rVV10 gives a neutral In vacancy (VIn) (site 2 of 7) in GaIn7Se5Te3 (P3m1, No. 156) (48 atoms/cell) a calculated highest occupied to lowest unoccupied eigenvalue gap of 0.000 eV. HSE06 hybrid DFT gives GdCuO3 (Pnma) a largest single-site spin moment (m_max) of 6.942 Bohr magnetons. MACE-MPA-0 (machine-learned potential) gives Al4Co5Ta (P4/mmm, No. 123) a C44 of 106.7 GPa, a Poisson's ratio from the Hill-averaged bulk and shear moduli of 0.284, a longitudinal wave velocity of the polycrystalline aggregate of 6.366 km s⁻¹, an aggregate shear-wave velocity V_S of 3.496 km s⁻¹ and a Debye temperature from elastic constants of 504.8 K. r2SCAN meta-GGA predicts that RhRu5 (C2/m, No. 12) has a V/N of 13.5 Å3/atom. HSE06 hybrid DFT predicts that GeTiV (P4/nmm, No. 129) has a N(E) within ~0.2 eV of E_F of 0.416 states/eV per atom. DFT (PBEsol) gives Ga2HfIr4Ti (Cmmm, No. 65) a bulk modulus B_0 of 246 GPa. HSE06 hybrid DFT gives the Cu3ScY2(101) surface (P4/mmm, No. 123) (12.7 Å thick film) a work function of 3.28 eV. r2SCAN meta-GGA predicts that a neutral C vacancy (site 5 of 6) in Nb3WSi2C6 (P3m1) (36-atom cell, from the pure elements) has a formation energy E_f of 1.52 eV. r2SCAN meta-GGA gives a Co-on-Fe substitution (CoFe) in CuFePt6 (P4/mmm, No. 123) (on 1 of 4 sublattice sites) a lattice parameter along the a axis of 3.878 Å, a lattice parameter c of 7.719 Å, an average distance from the impurity site to the 12 nearest atoms of 2.735 Å and a relative change in mean atomic volume of -0.191 %. HSE06 hybrid DFT gives a 2D sheet of Br3In2P3Si2 (remark: doubtful) an ionization potential (IP) of 6.29 eV. r2SCAN meta-GGA predicts that Ag2CuSe4Sn (I-4, No. 82) has a formation energy from the elements of -0.27 eV/atom. r2SCAN meta-GGA predicts that a S-on-F substitution (SF) in AlCs2F6Na (Fm-3m, No. 225) (on 1 of 24 sublattice sites) has a total spin magnetic moment of the cell of 1 Bohr magnetons and a largest single-site spin moment (m_max) of 0.638 Bohr magnetons. r2SCAN+rVV10 gives NbS3TeW (Pmm2, No. 25) a N(E) within ~0.4 eV of E_F of 0.388 states/eV per atom. r2SCAN meta-GGA predicts that an I-on-Cl substitution (ICl) in a sheet of Cl2HfS2 (on 1 of 12 sublattice sites) has a ΔE_sub of 1.18 eV. HISS+SOC gives the (010) surface of Cs2Li3Br5 (C2/m) (4.3 Å film) a calculated direct gap E_g,dir of 6.023 eV. r2SCAN meta-GGA gives the In2Pd(100) surface (Fddd, No. 70) (8.2 Å thick film) a surface energy of 0.77 J m⁻². PET-OMat-S (machine-learned potential) predicts that the Al6Co2Ni3Pt(100) surface (P2/m, No. 10) (6.1 Å thick film) has a surface energy of 1.67 J m⁻². TASK predicts that neutral antisite Pt on the Se sublattice (PtSe) (site 7 of 9) in Pt5Se9Te (P1, No. 1) (30 atoms/cell) has a N(E) within ~0.4 eV of E_F of 0.141 states/eV per atom. WC predicts that Sn substituting for C (next to 1 Si and 3 W) in WSi2C3 (P3m1) (16.7% Sn) has a N(E) within ~0.4 eV of E_F of 0.350 states/eV per atom. HISS predicts that the Co3IrNi2(11-20) surface (P3m1, No. 156) (3.8 Å thick film) has a work function of 4.40 eV. r2SCAN meta-GGA gives a (11-20) slab of IrNiSrZn (thickness ~8 Å, Co replacing the outermost Ir atoms) (remark: doubtful) a work function of 3.50 eV. HSE06 hybrid DFT predicts that a (10-10) slab of BRu (thickness ~12 Å, C replacing the outermost B atoms) has a calculated band gap of 0.00 eV. DFT-LDA gives a neutral Pd-on-In antisite (next to 5 In and 6 Pd) in PdIn (C2/m) (30-atom cell) a N(E) within ~0.4 eV of E_F of 0.401 states/eV per atom. MS-PBEl predicts that Pd substituting for Ir in L12 TaIr3 (Pm-3m) (1 in 24) has a N(E) within ~0.4 eV of E_F of 0.379 states/eV per atom. r2SCAN+SOC predicts that a Sb-on-Pb substitution (SbPb) (6-fold site) in shandite-type Pb2Pd3Se2 (on 1 of 8 sublattice sites) has a ΔE_sub of 0.47 eV. DFT (PBEsol) predicts that the Cd4MgS3Se2(11-20) surface (R3m, No. 160) (6.3 Å thick film) has a surface energy of 0.44 J m⁻². HSE06 hybrid DFT gives a Sb-on-Se substitution (SbSe) in O3SeSr (Pnma, No. 62) (25% Sb doping) a calculated highest occupied to lowest unoccupied eigenvalue gap of 0.000 eV. DFT (PBEsol) gives the (100) surface of GaMoO4F (P4/nmm) (16.9 Å film) an ionization potential (IP) of 8.00 eV. LAK predicts that neutral antisite As on the P sublattice (AsP) (next to 4 B) in AlAsB2P2 (P21, No. 4) (supercell size: 48 atoms, reference: pure elements) (remark: doubtful: it includes the strain energy of another functional's geometry) has a formation energy E_f of 0.45 eV. r2SCAN+SOC predicts that the N2NbSc(11-20) surface (P63/mmc, No. 194) (6.1 Å thick film) has a calculated band gap of 0.00 eV. DFT-LDA gives the Co2Ni2Pt(10-11) surface (R-3m, No. 166) (6.7 Å thick film) a work function of 5.01 eV. PET-OMAD-S (machine-learned potential) predicts that a vanadium-on-Nb substitution (4-fold site) in Nb5Si3 (Fmmm, No. 69) (on 1 of 20 sublattice sites) has a ΔE_sub of 0.09 eV.